Simulation summary

1. Sn5C3Si2 in Cm: DFT (r2SCAN) volume per atom 20.2 Å³/atom
2. Cd2HgSeTe2 in P1: SCAN+rVV10 volume per atom 32.2 Å³/atom
3. Sc2TeSe3 in P1, -4.5% biaxial strain parallel to (010): DFT (r2SCAN) volume per atom 24.8 Å³/atom
4. Ba2LuWO6 in C2/m: PET-OMAD-S (machine-learned potential) volume per atom 14.4 Å³/atom
5. CdIn4P4Se in R3m: r²SCAN+D3(BJ) volume per atom 26.0 Å³/atom
6. Sr2LaSbO6 in C2/m: hybrid DFT (HSE06) volume per atom 15.1 Å³/atom
7. Sc6YGaO12 in R-3: SevenNet-l3i5+D3(BJ) (machine-learned potential) volume per atom 12.1 Å³/atom
8. WPtCu in P4/nmm, +1% biaxial strain in the (110) plane: hybrid DFT (HSE06) volume per atom 14.4 Å³/atom